DFT results

With r2SCAN+rVV10, we obtain for the band of the O-H stretch of weakly hydrogen-bonded OH bonded to Si (the lower in wavenumber of 2 such; one mode per cell) at the reacting site after the step O-H* + HfCp2Me2 → O-Hf(C5H5)2Me* + CH4 on α-cristobalite SiO2(101) with a single-silanol density of 4.9 nm⁻² (supercell cross-section 1.6 nm²) (remark: the product may have lower forms) a mean length of the stretching bonds of 0.969 Å, a Cartesian force constant between the bond's two atoms (along the bond) of 45.3 eV/Å² and a hydrogen-bond length from H to C of 2.27 Å.